Computed values

rutile-type PdF2(001) surface, film 3.5 angstroms in thickness
functional: SevenNet-l3i5 (machine-learned potential)
surface energy: 0.39 J/m2

BaNiSi(100) surface (P4/nmm), film 8.0 angstroms in thickness
functional: MACE-MPA-0 (machine-learned potential)
surface energy: 0.61 J/m2